First-principles data

r2SCAN+rVV10 with HSE06 band edges predicts that a film of rhombohedral Sb(0001) on orthorhombic BaSiO$_{3}$(001) (remark: this method failed a lab check: a barrier's change between two metals on one substrate) has a Schottky barrier height for electrons of 3.87 eV and a Schottky barrier height for holes of 2.59 eV.